First-principles data

Sn3CuSr3 (space group P-1), Ca-for-Sr substitution (14-fold site), substituted fraction x = 1/12 by r²SCAN -> lattice constant a 4.850 Å, lattice constant b 6.341 Å, lattice constant c 15.03 Å, mean distance from the doped site to its 14 nearest neighbours 3.721 Å, change in volume per atom -1.017 %
Ga4In3P5As2 (space group R3m), Zn-for-Ga substitution (site 3 of 4), substituted fraction x = 1/12 by r²SCAN -> lattice constant a 4.017 Å, lattice constant c 69.76 Å, mean distance from the doped site to its 4 nearest neighbours 2.433 Å, change in volume per atom -0.336 %
SnRhIrLaP (space group P4/nmm) by r²SCAN -> lattice constant a 4.136 Å, lattice constant c 11.02 Å, density 10.29 g/cm³, mean distance to the nearest neighbour 2.588 Å, shortest distance between two atoms 2.287 Å
NiRb2Br4Cl2 (space group I4/mmm), Pt-for-Ni substitution, substituted fraction x = 1/4 by r²SCAN -> lattice constant a 7.201 Å, lattice constant c 10.33 Å, mean distance from the doped site to its 6 nearest neighbours 2.437 Å, change in volume per atom 1.481 %